Simulation summary

WC predicts that monoclinic Zn₂MoO₄ (C2/c, #15) (+1.2% axial strain in the [010] direction) (remark: doubtful) has a mean electron effective mass of 0.48 m_e. HSE06+D3 gives triclinic C₁₄H₁₂Cl₆Si₂ (P1̄, #2) (under biaxial strain of +1% in the (001) plane) (remark: doubtful) a mean electron effective mass of 2.34 m_e. PBEsol predicts that ZnS (P63mc) (at 2.5 GPa) has a mean electron effective mass of 0.17 m_e. Experiment gives ZnS (phase not stated) at ambient pressure an electron mass of 0.27 m_e (300 K, zincblende and wurtzite not distinguished). TPSS gives orthorhombic KAsZr₂O₆ (Amm2, #38) (6 GPa) a mean electron effective mass of 0.99 m_e. r2SCAN predicts that CsAsCl6 (F-43m) (on the lattice of CsVCl6) has a mean electron effective mass of 0.71 m_e. HSE06 predicts that triclinic Mg₂V₂O₇ (under biaxial strain of +3% in the (001) plane) (remark: doubtful) has a mean electron effective mass of 5.38 m_e. r2SCAN+D3(BJ) gives rhombohedral PAt₃ (R3̄, #148) (remark: doubtful) a mean electron effective mass of 0.49 m_e. LDA (VWN) gives monoclinic SnPtS₄ (P2/m, #10) a mean electron effective mass of 0.48 m_e. HISS predicts that Ge2H12Ga2N2 (P21/c) has a mean electron effective mass of 1.05 m_e. LDA predicts that monoclinic C₁₀H₂₄P₂O₄ (C2/m, #12) (remark: doubtful) has a mean electron effective mass of 2.28 m_e. rVV10 gives triclinic CH₃N₃O₂S (P1̄, #2) (+1% axial strain in the [001] direction) a mean electron effective mass of 4.59 m_e. HSE12s gives trigonal RbHgTlCl₆ (P312, #149) a mean electron effective mass of 0.79 m_e. r2SCAN+D3(BJ) gives PN2Cl5 (P1) (remark: doubtful) a mean electron effective mass of 3.73 m_e. rVV10 predicts that trigonal Li₂ReCl₆ (P3̄1m, #162) (remark: not the ground state; doubtful) has a mean electron effective mass of 3.03 m_e. GLLB-SC gives baddeleyite TiO₂ (+2% axial strain in the [010] direction) a mean electron effective mass of 2.01 m_e. When unstrained TiO2 (anatase, I41/amd) is measured, the electron mass is 1 m_e (single crystal). r2SCAN gives tetragonal BeMgGe₂P₄ (I4̄, #82) (remark: doubtful) a mean electron effective mass of 0.51 m_e. r2SCAN predicts that LaInHgS3 (Cmcm) has a mean electron effective mass of 0.52 m_e. PBEsol gives orthorhombic InGaN₂ (Pmc2₁, #26) a mean electron effective mass of 0.07 m_e. r2SCAN+D3(BJ) predicts that triclinic C₃₄H₄₄ (P1̄, #2) (1 GPa) (remark: doubtful) has a mean electron effective mass of 3.57 m_e. r2SCAN+D3(BJ) gives triclinic C₂₂H₃₂Se₄ (P1̄, #2) (remark: doubtful) a mean electron effective mass of 5.81 m_e. r2SCAN predicts that monoclinic Pb₅ZnSe₆ (C2/m, #12) (under uniaxial strain of +3% in the [001] direction, other dimensions fixed) (remark: doubtful) has a mean electron effective mass of 0.20 m_e. LMBJ predicts that LaMnSbO6 (P312) (at 9 GPa) has a mean electron effective mass of 2.27 m_e. PBEsol gives rhombohedral TlAgMnSnCl₆ (R3, #146) (remark: doubtful) a mean electron effective mass of 1.43 m_e. LDA gives InSiS3 (P-31m) a mean electron effective mass of 0.21 m_e.